DFT results

When tetrakis(dimethylamido)hafnium adsorbed on a full inhibitor layer of butanethiol (bound by BuSH + OH* → C4H9S* + H2O; 3.0 per nm²), less one molecule per cell, on hydroxylated monoclinic ZrO2(-111), with 4.5 bridging OH per nm² (1.33 nm² cell) is calculated with r²SCAN+rVV10, the closest approach of the molecule's N to any surface Zr atom is 2.47 Å, the shortest distance from the molecule's Hf to an inhibitor's S is 2.60 Å, the vertical distance of the precursor's Hf above the undisturbed layer's highest heavy atom is -1.7 Å and the total Bader charge of the adsorbed molecule is 0.02 e.
When the splitting of the Ge–H bond in GeH(GeH3)2–H (a cluster mimicking Ge) by molecular water under aqueous conditions (+3 explicit H2O, pure H2O, direct, no adduct) is calculated with ωB97M-V/SMD//B3LYP-D4 (remark: this method missed its lab check; ωB97M-V's barriers for Ge and SiGe are far above those from measured etch rates), the gas-phase ΔEel part of the activation Gibbs energy at 25 °C is 185.4 kJ mol⁻¹, the continuum solvation contribution to ΔG‡ at 25 °C is -34.9 kJ mol⁻¹, the zero-point energy contribution to the Gibbs free energy of activation at 25 °C is -7.7 kJ mol⁻¹, the thermal enthalpy correction to ΔG‡ (excluding ZPE) at 25 °C is -2.0 kJ mol⁻¹ and the activation entropy term −TΔS‡ at 25 °C is 48.4 kJ mol⁻¹.
We ran LDA on Gd- and F-doped o-Hf0.5Zr0.5O2 (Pca2₁), Gd on 3.12% of cation sites and F on 1.56% of anion sites (fully relaxed, one Zr16Hf15GdO63F SQS, lowest unconstrained polarization switching pathway found for 32 f.u.) (remark: not checked against measurements) and found that its polarization switching barrier is 54.0 meV per formula unit.
When the Li vacancy in Al3Li (Pm-3m) is calculated with r²SCAN + defect scattering theory (remark: not checked against measurements), the residual resistivity increase per at.% of defects, dilute limit is 0.288 μΩ cm per at.%.